Calculated properties

At the r²SCAN level, Ce2NiRu3Si4 (P-4m2) (remark: the magnetic order is undecided) shows a magnetic moment of 0.21 μB/atom.